Simulation summary

monoclinic Ra$_2$ReF$_8$ [C2/m] was studied in r2SCAN meta-GGA, where its net spin moment equals 0.27 μB/atom.
trigonal PdIr$_2$F$_9$ [P321] was studied in r2SCAN meta-GGA, where its net spin moment equals 0.25 μB/atom.
Within r2SCAN meta-GGA, NaLiRuO3 [C2/m] is found to have a net spin moment of 0.00 μB/atom.
tetragonal Co$_3$Ga [I4/mmm] was studied in r2SCAN meta-GGA, where its net spin moment equals 1.24 μB/atom.
Within r²SCAN+U+rVV10, trigonal CsCdMn$_2$Br$_8$ [P$\bar{3}$] is found to have a net spin moment of 0.75 μB/atom.
tetragonal Cr$_6$MnFe [P4/mmm] was studied in r2SCAN meta-GGA, where its net spin moment equals 0.14 μB/atom.
Within r2SCAN meta-GGA, tetragonal Sc$_2$Co$_5$AlB$_2$ [P4/mbm] is found to have a net spin moment of 0.01 μB/atom.
Within r2SCAN meta-GGA, rhombohedral Ti$_2$Ni$_3$Zn$_2$ [R$\bar{3}$m] is found to have a net spin moment of 0.10 μB/atom.
Within r²SCAN+rVV10, trigonal LiInNpBr$_6$ [P$\bar{3}$1c] is found to have a net spin moment of 0.00 μB/atom.
Within r²SCAN+U, tetragonal BiCoPa$_2$O$_8$ [I$\bar{4}$] is found to have a net spin moment of 0.00 μB/atom.
Within r²SCAN+rVV10, trigonal NiMn$_2$Te$_6$ [P$\bar{3}$1m] is found to have a net spin moment of 0.73 μB/atom.
Within r2SCAN meta-GGA, LiAcIrO5 [C2/c] is found to have a net spin moment of 0.00 μB/atom.
Within r2SCAN meta-GGA, monoclinic V$_2$FeSi$_2$ [C2/m] is found to have a net spin moment of 0.00 μB/atom.
tetragonal VNi$_3$Al$_2$ [P4/mmm] was studied in r2SCAN meta-GGA, where its net spin moment equals 0.00 μB/atom.
tetragonal NiIr$_2$Cu [I$\bar{4}$m2] was studied in r2SCAN meta-GGA, where its net spin moment equals 0.00 μB/atom.
triclinic HgMoCl$_5$ [P$\bar{1}$] was studied in r²SCAN+U+rVV10, where its net spin moment equals 0.00 μB/atom.
Within r2SCAN meta-GGA, monoclinic NaCrVSe$_4$ [Pm] is found to have a net spin moment of 0.57 μB/atom.
Within r²SCAN+U, monoclinic MnSiF$_6$ [P2$_1$/c] is found to have a net spin moment of 0.00 μB/atom.
Within r²SCAN+U+rVV10, Cs3Fe2Cl8 [C2/m] is found to have a net spin moment of 0.69 μB/atom.
Within r²SCAN+U, MnCrF4 [P21/c] is found to have a net spin moment of 0.00 μB/atom.
Within r2SCAN meta-GGA, monoclinic LaY$_2$Co$_2$ [C2/c] is found to have a net spin moment of 0.00 μB/atom.
orthorhombic CaTi$_2$O$_4$ [Pmmn] was studied in r²SCAN+U, where its net spin moment equals 0.00 μB/atom.
orthorhombic Co$_2$Ni$_5$Rh [Pbam] was studied in r2SCAN meta-GGA, where its net spin moment equals 1.07 μB/atom.
monoclinic ZnFeO(PO$_4$) [Cc] was studied in r²SCAN+U, where its net spin moment equals 0.00 μB/atom.
NaFeO3 [R-3] was studied in r²SCAN+U, where its net spin moment equals 0.00 μB/atom.
Hf3TeCl7 [Cm] was studied in r²SCAN+rVV10, where its net spin moment equals 0.00 μB/atom.
monoclinic FeNb$_4$S$_8$ [C2/m] was studied in r²SCAN+rVV10, where its net spin moment equals 0.00 μB/atom.
tetragonal Y$_5$Sc$_4$Pd$_4$ [I4/m] was studied in r2SCAN meta-GGA, where its net spin moment equals 0.00 μB/atom.
tetragonal Ba$_5$Ca$_4$ [I4/mmm] was studied in r2SCAN meta-GGA, where its net spin moment equals 0.06 μB/atom.
Within r2SCAN meta-GGA, tetragonal Cr$_2$FeIr$_9$ [P4/mmm] is found to have a net spin moment of 0.48 μB/atom.
VRhGa [P63/mmc] was studied in r2SCAN meta-GGA, where its net spin moment equals 0.00 μB/atom.
tetragonal Mn$_2$ZrGe$_4$O$_{12}$ [P4/nbm] was studied in r²SCAN+U, where its net spin moment equals 0.00 μB/atom.